Simulation summary

## GaF₃(01-12) surface at its five-coordinated site, ligand transfer F* + AlCl(CH3)2 → Cl* + AlF(CH3)2, which hands Cl to a top Ga atom (originally bonded to 5 F), simulation cell with a 2.01 nm² cross-section parallel to the surface
rev-vdW-DF2//r2SCAN+rVV10 results
remark: not checked against measurements
E(most strongly bound state found) − E(separated reactants): -2.71 eV